DFT results

TlAlTe2 [I4/mcm]; r²SCAN+rVV10; bulk elastic modulus 29 GPa
K3Ac3US8 [R-3m]; r²SCAN+rVV10 shifted to the HSE06 gap; RI at 589 nm (polarization ⊥ c) 2.08; refractive index along the c axis at 589 nm 1.94
NaTi2N3 [Cmcm]; r²SCAN + spin-orbit coupling; energy separation of the spin-split valence bands 0.00 meV; valence-band spin-splitting strength αv 0.00 eV Å; conduction-band spin splitting 0.00 meV; spin-splitting strength α in the conduction band 0.00 eV Å
ErRu2Si2 [I4/mmm]; r²SCAN; bare plasma frequency ωpl 4.77 eV; root mean square (RMS) electron velocity on the Fermi surface 5.89 ×10⁵ m/s; interconnect figure of merit ρλ 13.2 ×10⁻¹⁶ Ω m²; ωp,min 4.32 eV; largest intraband plasma frequency 5.56 eV; ρλ along the most favorable axis 9.84 ×10⁻¹⁶ Ω m²
Na4NpO5 [I4/m]; r²SCAN; elastic stiffness constant C16 -5.9 GPa
C2H2CaO4 [P43212]; r²SCAN+rVV10; energy spacing of the two uppermost valence bands 0.00 eV
AgBiMo4O14 [I4]; r²SCAN; in-plane (ab) electron effective mass 3.6 m_e; electron m* (∥ c) 5.8 m_e
C30H22N4O8 [P-1]; r²SCAN+rVV10; elastic stiffness constant C24 0.5 GPa; elastic stiffness constant C25 0.6 GPa; elastic stiffness constant C26 -6.6 GPa; elastic stiffness constant C34 -18.0 GPa; elastic stiffness constant C35 31.0 GPa; elastic stiffness constant C36 -9.9 GPa